When a neutral V_Sn center in monoclinic SnPtO4 in #10 (24-atom simulation cell) is calculated with DFT-PBEsol, the mean outward displacement of first-shell atoms from the defect site is 0.021 Å and the maximum host-atom displacement Δr_max is 0.144 Å.
We ran r²SCAN+rVV10 on a (110) slab of monoclinic FeBi2F8 in #12 (film 11.5 angstroms in thickness) and found that its conduction band minimum below the vacuum level is 2.67 eV.